First-principles data

MgCd2S3 (magnesium cadmium sulfide) in No. 44 was studied in SevenNet-l3i5 (machine-learned potential), where its atomic volume equals 25 Å³ per atom.

Within rev-vdW-DF2, TiMo3Te8 (titanium molybdenum telluride) in No. 187 is found to have an atomic volume of 26 Å³ per atom.

HfTiS4 (hafnium titanium sulfide) in No. 10 was studied in PBE+D3(BJ), where its atomic volume equals 20 Å³ per atom.

Bi2TeSe in No. 156 (under uniaxial strain of +1% in the [11-20] direction) was studied in PBE+D3(BJ), where its atomic volume equals 31 Å³ per atom.